With DD-RSH-CAM, we obtain for the point defect V$_{In}^{0}$ (site 1 of 2) in In$_{5}$AlAs$_{6}$ in P31m (36-atom cell) (remark: doubtful: the step to a band edge, which was taken from another method's bands, may not hold here) a computed largest energy gap near the Fermi level of 0.313 eV.